First-principles data

| Formula | Case | Functional | Remark | Segregation energy from an interstitial site in bulk W (negative if bound) (most stable site) [eV] |
|---|---|---|---|---|
| H at the Σ9 (114)[1-10] symmetric tilt grain boundary in bcc W | one solute atom per 0.85 nm² | RPBE | the same calculation in r2SCAN missed its lab check | -1.02 |